Simulation summary

Rb2K2IrO4 (C2/m); r2SCAN meta-GGA; shortest Ir–O distance: 1.92 Å; shortest K–O distance: 2.75 Å; shortest Rb–O distance: 2.77 Å
CsCeTeS (P-6m2); r2SCAN+rVV10 shifted to the HSE06 gap; long-wavelength index of refraction: 2.22; optical dielectric constant: 4.91; refractive index at 589 nm: 2.35; long-wavelength refractive-index anisotropy: 0.073; optical anisotropy Δn (589 nm): 0.113; absorption threshold for vertical transitions at α = 1 μm⁻¹: 2.33 eV
In<sub>15</sub>SnBi<sub>4</sub> (P4/mmm); r2SCAN+rVV10; Sn-site V<sub>zz</sub>: -3.37 ×10²¹ V/m²; tin electric field gradient (EFG) asymmetry parameter: 0.00
BaRhGe (P2<sub>1</sub>/c); r2SCAN meta-GGA; ε<sub>2</sub>^inter(3 eV): 10; ε<sub>2</sub>^inter(5 eV): 5.2
Ba<sub>4</sub>IrO<sub>6</sub> (R-3c); r2SCAN meta-GGA; Pugh's ratio B/G: 2.31; longitudinal acoustic velocity: 4.37 km/s; sound velocity v<sub>T</sub> (shear mode): 2.29 km/s; Debye-averaged speed of sound: 2.56 km/s; Debye temperature (Θ<sub>D</sub>): 294 K; κ<sub>L</sub>,min: 0.74 W/m-K
Sc4MgSb5 (Immm); r2SCAN+rVV10; 450 nm reflectance: 46 %; 550 nm reflectance: 44 %; 633 nm reflectance: 44 %; 650 nm reflectance: 44 %
scheelite dysprosium orthovanadate; r2SCAN meta-GGA; average partial charge on dysprosium by Bader partitioning: 2.29 e; average partial charge on vanadium by Bader partitioning: 2.31 e; average partial charge on oxygen by Bader partitioning: -1.15 e
LaAs<sub>2</sub> (lanthanum diarsenide) (P2<sub>1</sub>/c); HSE06 hybrid DFT; computed bandgap: 0.40 eV
HfFe<sub>2</sub>Al<sub>10</sub> (Cmcm); r2SCAN meta-GGA; ΔH<sub>f</sub>: -0.24 eV atom⁻¹
LiCo(PO<sub>4</sub>)F (P-1); r2SCAN+U; shortest P–O distance: 1.53 Å; shortest Co–O distance: 1.87 Å; shortest Li–F distance: 1.88 Å
Ca<sub>4</sub>BiNTe (Cmcm); r2SCAN+rVV10; incompressibility: 50 GPa
CsTlNbCl6 (C2/c); r2SCAN+rVV10; effective mass of electrons: 9.20 m_e
LaPtGaAl2 (I4mm); r2SCAN meta-GGA; average partial charge on lanthanum by Bader partitioning: 1.52 e; average partial charge on platinum by Bader partitioning: -3.13 e; average partial charge on gallium by Bader partitioning: -1.27 e; average partial charge on aluminum by Bader partitioning: 1.44 e
MgMnNi4 (F-43m); r2SCAN meta-GGA; 3d-projected electron count per Mn site in the occupied bands: 5.6; E<sub>F</sub>-referenced center of mass of the occupied Mn 3d partial DOS: -3.04 eV; 3d-projected electron count per Ni site in the occupied bands: 8.9; E<sub>F</sub>-referenced center of mass of the occupied Ni 3d partial DOS: -2.10 eV
La9Ru2Ir4 (P-3c1); r2SCAN meta-GGA; DOS at E<sub>F</sub>: 0.53 per eV per atom
KIn<sub>5</sub>Te<sub>8</sub> (C2/m); r2SCAN+rVV10; normalized first moment of the occupied Te 5s projected density of states about the VBM: -10.64 eV; 5p-projected electron count per Te site in the occupied bands: 4.4; normalized first moment of the occupied Te 5p projected density of states about the VBM: -2.09 eV